Within G0W0@ωB97X-D3(BJ)//ωB97X-D3(BJ), gaseous SnO(OH) (name: hydroxooxotin) (remark: not checked against measurements) is found to have an IE of occupied level 1, numbered from the top with degenerate levels merged of 10.3 eV, an IE of occupied level 2, numbered from the top with degenerate levels merged of 10.5 eV, an IE of occupied level 3, numbered from the top with degenerate levels merged of 11.1 eV, an IE of occupied level 4, numbered from the top with degenerate levels merged of 11.7 eV, an IE of occupied level 5, numbered from the top with degenerate levels merged of 12.0 eV and an IE of occupied level 6, numbered from the top with degenerate levels merged of 12.1 eV.

Cu on the Ta site at the (10$\bar{1}$2) twin boundary in WC-type TaN (solute concentration at the boundary of 1 atom/0.69 nm²) was studied in PBEsol (remark: not checked against measurements), where its Rice-Wang change in work of separation per solute atom, solute at its most stable site on either fracture surface (negative if embrittling) equals -1.68 eV.

Within HSE06 on r2SCAN geometries, an O atom (bonded to 2 Ga and 1 Zn at 1.86 to 2.09 Å) in amorphous Ga-Zn oxide (Ga:Zn = 2:1) (defect-free, quenched sample 8) (remark: such values missed their lab check; a learned potential made the glass) is found to have a ¹⁷O QCC (C_Q) of 5.84 MHz.

Within r2SCAN+rVV10, a C atom (bonded to 3 H and N; one of 2 alike) of intact adsorbed HNMe2 on hydroxylated (001) face of anatase-phase TiO$_{2}$ bearing 4.7 terminal OH groups per square nanometer (at a coverage of 0.78/nm²) (remark: the real surface's full reconstruction is left out; at best metastable, as a reacted form is lower) is found to have a carbon–hydrogen bond length of 1.09 Å, a carbon–nitrogen bond length of 1.47 Å and a z − z(top heavy atom of the adsorbate-free surface) of 1.3 Å.

A Ga atom (neighbours O at 1.83, 1.86, 1.88, 1.98 and 2.28 Å; nearest metal Ga at 2.88 Å; 2.76 Å from the defect) at interstitial H (charge +1; as a hydroxyl; nearest metals Ga at 2.4 Å, In at 2.6 Å, Ga at 2.7 Å, In at 2.7 Å and Ga at 2.8 Å) in amorphous In-Ga oxide (In:Ga = 2:1) was studied in HSE06 ΔSCF on r2SCAN geometries (remark: not checked against measurements; a learned potential made the glass; without the cell's charged background, about 0.2 eV higher per unit of positive charge), where its E$_{B}$(Ga 2p) − ⟨E$_{B}$(Ga 2p, defect-free film)⟩ equals 0.32 eV.

Within HSE06 on r2SCAN+rVV10 geometries, P21/c HfO$_{2}$ with 6.25% of the cations replaced by In, charge-balanced by O vacancies at 1.56% site concentration (epitaxial constraint: polar phase (001), biaxial strain +2%, orientation of lowest energy for this phase, 1 SQS, Hf$_{30}$In$_{2}$O$_{63}$) (remark: not checked against measurements) is found to have a relative energy (polar Pca2_1 film = 0) of -93.0 meV per formula unit.

one Nb atom on free-standing graphene with a 555-777 divacancy (at the top of the penetration barrier) was studied in r2SCAN+rVV10 (remark: the spin state depends on the k-mesh), where its μ_Nb (Hirshfeld) equals 0.90 μB and its M$_{tot}$ equals 1.06 μB.

Within r2SCAN, Ti migration by the vacancy mechanism in WC (space group P-6m2) (on W's site, paired with a vacancy of W, rich limits set by the pure elements or spontaneous vacancies, ignoring other compounds) (remark: this method missed its lab check; may not be converged with the cell's size; diffusion in real samples may be far faster) is found to have an activation energy for diffusion including vacancy formation in the tungsten-rich limit of 9.96 eV and an activation energy for diffusion including vacancy formation in the carbon-rich limit of 9.50 eV.

perovskite PbTiO3 with 2 Zr for Ti in 8 formula units (one quasi-random cell, stress-free, space group P4mm, pseudocubic axes a ≤ b ≤ c) was studied in LDA (remark: the same calculation in PBEsol on the r2SCAN+rVV10 structure missed its lab check; functionals give different forms of the perovskite cell), where its aa component of the electronic dielectric tensor equals 7.04, its bb component of the electronic dielectric tensor equals 7.04 and its c-axis electronic dielectric constant equals 6.58.

an O vacancy near the monoclinic-ZrO$_{2}$(001)/amorphous-SiO$_{2}$ interface (site with 1 Si and 1 Zr neighbors in amorphous SiO$_{2}$, 0.6 Å away from interface 2) was studied in HISS (remark: one site in one model; a metastable level in HSE06; the same calculation in HSE06 missed its lab check), where its thermodynamic transition level ε(+1/0) referenced to the valence band maximum of monoclinic ZrO$_{2}$ equals 3.90 eV.

Within ωB97X-D3(BJ), the abstraction B(CH$_{3}$)$_{3}$(g) + Cl(g) → B(CH$_{2}$)(CH$_{3}$)$_{2}$(g) + HCl(g) is found to have a length of the newly formed Cl–H bond in the second product of 1.28 Å, a Cl–H Mayer bond order in the second product (new bond) of 0.99 and a Hirshfeld charge on Cl in the second product of -0.13 e.

The B$_{Ga}$-Mn$_{Ga}$ complex in α-GaN (charge +2, Cs symmetry, local vibrational mode: the 3rd highest of 8 found about its light atoms, mostly of atoms other than the defect's B) was studied in PBEsol at r2SCAN's lattice, where its harmonic frequency ω equals 782 cm-1.

A surface N atom (bonded to 5 Ti, and to Si of the adsorbate; 0.1 Å above the adsorbate-free surface's top heavy atom) beside intact adsorbed SiH3Cl on bare TiN(100) (coverage 0.86 per nm²) was studied in PBEsol ΔSCF on r2SCAN+rVV10 geometries (remark: its lab check passed, but had no case like this; at best metastable, as a reacted form is lower), where its N 1s binding energy (referenced to the Fermi level, calibrated to one measured line) equals 397.44 eV and its nitrogen 1s core-electron binding energy shift (ΔCEBE) from the same level in the substrate equals 0.00 eV.

Within ωB97M-V/SMD//B3LYP-D4, the aqueous cleavage of the Ga-O bond of [Ga(OH)3-OSi(OH)3]⁻ (a cluster model of a silicate of Ga) by H2O2 (keeping its O-O bond) (1 M etchant, 3 more waters treated explicitly, bond from the metal to the incoming group forms first) (remark: this method missed its lab check; includes the metal's uptake of water; the metal may hold too few waters; forms with a further bridge, which can be much lower, were left out) is found to have a free energy of TS1 (Ga–O formation with H transfer) relative to the isolated reactants at 25 °C of 43.9 kJ mol⁻¹.

Within HSE06 on r2SCAN geometries, an O atom (bonded to 3 In and 1 Zn; 2.71 Å from the defect) at an O vacancy with one H 2.1 Å away (charge -1; as H on metal; the missing O was bonded to 3 In; the metals nearest to the vacant site are In at 1.8 Å, In at 2.1 Å, In at 2.5 Å, In at 3.7 Å and In at 3.7 Å) in amorphous 3:1:2 indium-gallium-zinc oxide (remark: such values missed their lab check; a learned potential made the glass; the structure isn't a minimum in HSE06; it may ionize in a larger cell; metals trap two of the electrons, and in HSE06 such forms are almost never as stable as charge +1) is found to have a ¹⁷O QCC (C_Q) of 1.46 MHz.

Within HSE06, Si on Hf's site near the interface of monoclinic HfO2(001) on amorphous SiO2 (3.9 Å into the monoclinic HfO2 from interface 1, at a site bonded to 7 O) (remark: one site in one model; includes a wider rearrangement of the stack; involves a charge at which the stack's own anions bond to each other; this method missed its lab check) is found to have a thermodynamic transition level ε(+2/0) referenced to the valence band maximum of monoclinic HfO$_{2}$ of 1.59 eV, a (+2/0) charge transition level below the CBM of monoclinic HfO$_{2}$ of 4.10 eV, a thermodynamic transition level ε(+2/0) relative to the valence band maximum of amorphous SiO$_{2}$ of 2.14 eV and a trap depth below the conduction band of amorphous SiO$_{2}$, +2/0 transition of 5.33 eV.

Within r2SCAN, an O atom (bonded to 1 In and 3 Ga; to 1 In and 2 Ga without the defect; 2.61 Å from the defect) at interstitial H (charge -1; as H on metal; nearest metals Ga at 1.7 Å, Ga at 2.0 Å, In at 3.1 Å, In at 3.1 Å and In at 3.3 Å) in amorphous In-Ga oxide (In:Ga = 1:1) (remark: not checked against measurements; a learned potential made the glass; usually not the lowest form at this charge; without the cell's charged background, about 0.2 eV higher per unit of positive charge; with the core hole its sign may differ) is found to have an initial-state chemical shift of the O 1s binding energy from its mean in the defect-free film of 0.16 eV and an initial-state O 1s core-level binding energy shift relative to the same atom in the defect-free structure of -0.19 eV.

Within rev-vdW-DF2, SiHCl$_{3}$(ad) → SiHCl$_{2}$(ad) + Cl(ad) on Ni/Si-terminated NiSi(111) precovered with CO at 8.6 × 10¹⁴ cm⁻² (in-plane cell area 1.16 nm²) (remark: the barrier may be too high, as the path starts above the reactants' lowest state; the surface itself rearranges; the layer rearranges into a higher form than its reference, and a lower one may exist; further bonds break past the saddle) is found to have a Cl-Si separation at the saddle point for the dissociating bond of 2.83 Å, a magnitude of the imaginary frequency at the transition state in the rigid-slab approximation of 78 cm-1, a net Bader charge on the adsorbate in the activated complex of -0.52 e and a zero-point vibrational energy correction to the forward reaction barrier of -0.11 eV.

The band of the bend of CH bonded to two C and Ru (the 5th highest in wavenumber of 6 such; 7 modes per cell) at the reacting site after the step RuCp2 → C10H9Ru* + H* (RuCp2 dissociates at a C-H bond of a ring) on uncovered (0001) face of ruthenium (in-plane cell area of 1.0 nm²) was studied in PBEsol (remark: such values missed their lab check in r2SCAN+rVV10; the product may have lower forms), where its intensity-weighted mean harmonic frequency equals 799 cm-1.

a free-standing (001) slab of polar orthorhombic (Pca21) Hf$_{0.5}$Zr$_{0.5}$O$_{2}$ with 6 cation layers (HF coverage of 1 per 26 Å² on each side, polar axis along [001], Hf and Zr on alternating planes, faces identified by the as-cut polarization) was studied in r2SCAN+rVV10 (remark: not checked against measurements; the film left that phase as it relaxed, and what it became depends on the search; sensitive to the arrangement of H; the k-mesh can miss a band edge), where its E$_{vac}$ − E$_{CBM}$ at the positive polar face equals 2.96 eV and its electron affinity (EA) on the face with negative polarisation charge equals 3.33 eV.

The C$_{O}$-Li$_{i}$ complex in quartz (SiO$_{2}$) (space group P3$_{2}$21) (ground-state structure at each charge state q) was studied in DD-r2SCAN (remark: not checked against measurements), where its relaxation volume in charge state -1 with the Fermi level at the valence band maximum equals 13.9 Å3, its V$_{rel}$ (q = -1, E$_{F}$ = CBM) equals -6.8 Å3, its strain derivative of the defect formation energy, dE_f/dε, for biaxial tension in the (001) plane, q = -1, E$_{F}$ at the VBM equals -56 meV/%, its strain sensitivity of the defect formation energy under [100] uniaxial tensile stress, signed minimum over orientations (q = -1, Fermi level at VBM) equals -53 meV/% and its max ∂E$_{form}$/∂ε for [100] uniaxial stress, tension positive, maximum taken over orientations, charge state q = -1, ε$_{F}$ = VBM equals -5 meV/%.

Within ωB97M-V//ωB97X-D3(BJ), the gas-phase dissociative ionization e⁻ + Ti(OMe)4(SMe2) → Ti(OMe)3(SMe2)⁺ + OCH3 + 2 e⁻ (remark: not checked against measurements) is found to have a thermochemical onset at 0 K of 8.87 eV.

Within rev-vdW-DF2, the reaction Rh(acac)(cod)* → Rh(acac)* + cod* on Rh(211) (acac: acetylacetonate, cod: 1,5-cyclooctadiene) (remark: the barrier may be too low, as DFT didn't follow the whole path; the barrier may be far too high, as the path may not begin at the reactant's lowest pose; DFT didn't follow the whole path) is found to have a Rh-C separation at the saddle point for the dissociating bond of 2.27 Å, a magnitude of the imaginary frequency at the transition state in the rigid-slab approximation of 71 cm-1, a net Bader charge on the adsorbate in the activated complex of -0.41 e and a zero-point vibrational energy correction to the forward reaction barrier of -0.01 eV.

the reactant complex of the gas-phase oxidative addition Cu(hfac) + H2O → CuH(hfac)(OH) (singlet; hfac: hexafluoroacetylacetonate) was studied in ωB97X-D3(BJ), where its distance between the O and H atoms whose bond is broken in the reaction equals 0.97 Å, its Mayer bond index of the O-H bond that the reaction cleaves equals 0.95, its copper–oxygen distance for the bond that the reaction forms equals 2.00 Å, its Cu–O Mayer BO (bond made in the reaction) equals 0.39, its copper–hydrogen distance for the bond that the reaction forms equals 2.39 Å and its Cu–H Mayer BO (bond made in the reaction) equals 0.00.

Within PBEsol on r2SCAN geometries, Sc diffusing by the vacancy mechanism in NbN (space group P$\bar{6}$m2) (substitutional on the Nb site, paired with a Nb vacancy, chemical potentials limited by the elemental phases or spontaneous vacancy formation, competing compounds neglected) (remark: the same calculation in r2SCAN missed its lab check; diffusion in real samples may be far faster) is found to have an activation energy for diffusion including vacancy formation in the niobium-rich limit of 6.36 eV and an activation energy for diffusion including vacancy formation in the nitrogen-rich limit of 3.69 eV.

The Nb$_{Hf}$-Si$_{Hf}$ complex in baddeleyite-type HfO$_{2}$ (charge -1, spin 1, about C1 symmetry, nucleus: Nb with 7 O at 2.10 to 2.31 Å, part of the defect and with the most spin) was studied in HSE06 (remark: transition-metal guests' couplings missed their lab check; the orbital term is left out, and may be large), where its anisotropic hyperfine constant b of ⁹³Nb (A∥ = a + 2b) equals -22.5 MHz.

The N$_{O}$-N$_{O}$ complex in alpha-quartz GeO$_{2}$ (ground-state structure at each charge state q) was studied in HSE06 (remark: the pair may not be bound; its two charges lie on unlike sites or axes; not checked against measurements), where its (2-/0) level relative to the valence band maximum equals 4.26 eV, its pressure coefficient of the (0/-2) transition level relative to the valence band maximum equals 84 meV/GPa and its pressure coefficient of E$_{C}$ − ε(0/-2) equals -28 meV/GPa.

Within optB88-vdW//rev-vdW-DF2, an adlayer of AlCl on Al/Ru-terminated RuAl(110) (1.01 nm² cell) (remark: not checked against measurements; lies above a mixture of thinner and denser layers in rev-vdW-DF2) is found to have a coverage-averaged adsorption energy at 2.0/nm², per adsorbate, negative when stable of -3.11 eV, a coverage-averaged adsorption energy at 3.9/nm², per adsorbate, negative when stable of -3.20 eV and a coverage-averaged adsorption energy at 5.9/nm², per adsorbate, negative when stable of -3.29 eV.

Within ωB97X-D3(BJ), the transition state of the gas-phase protolysis CrO2Cl2 + (CH3)2NNH2 → CrO2(CH3N(CH3)NH)Cl + HCl (singlet-state reaction) is found to have a length of the forming H–Cl bond of 1.80 Å and a Mayer's bond order for the nascent hydrogen-chlorine bond of 0.37.

Within DD-r2SCAN, Ti on Zr's site next to a vacancy of O in monoclinic ZrO2 (space group P21/c) (in its lowest form at each charge) (remark: not checked against measurements) is found to have a lowest diagonal component of the elastic dipole tensor in its principal axes, for charge state +2 and a Fermi level at the valence band edge (positive if it swells the crystal) of -15.2 eV, an intermediate principal value of the elastic dipole tensor (positive = expansive) for charge state +2, Fermi level at the VBM of -5.3 eV and a P$_{max}$(q = +2, E$_{F}$ = E$_{VBM}$), largest eigenvalue of the elastic dipole tensor (positive = expansion) of -1.4 eV.

Within ωB97M-V//ωB97X-D3(BJ), the gas-phase oxidative addition RhCl(CO) + HF → RhHClF(CO) (remark: this method missed its lab check on transition metals' reaction enthalpies) is found to have a ΔH$_{rxn}$ at 298 K of -2.3 kJ mol⁻¹, a ΔG$_{r}$ at 1 bar and 100 °C of 44.9 kJ mol⁻¹, a ΔG$_{r}$ at 1 bar and 200 °C of 57.4 kJ mol⁻¹, a ΔG$_{r}$ at 1 bar and 300 °C of 69.8 kJ mol⁻¹ and a ΔG$_{r}$ at 1 bar and 400 °C of 82.0 kJ mol⁻¹.

the insertion reaction ScBr$_{3}$ + SiHCl → Sc(SiHBrCl)Br$_{2}$ in the gas phase was studied in PW6B95-D3(BJ)//ωB97X-D3(BJ) (remark: the same calculation in ωB97M-V missed its lab check on transition metals' reaction enthalpies; a species has a lower isomer; the bond is only partly broken in the product), where its ΔH$_{rxn}$ at 298 K equals -139.9 kJ mol⁻¹.